Calculated properties

According to one-shot HSE06 on r²SCAN+rVV10 orbitals and geometries, a Pca2_1 HfO2 (010) slab in vacuum (6 cation layers) (polar axis [001], NH occupying surface O sites at a coverage of 2 per 26 Å² on each face) (remark: not checked against measurements; the bare film is only metastable; sensitive to the arrangement of H) has a change in ionisation energy from the bare film (from the bulk band edge, mean of both faces) of -1.62 eV.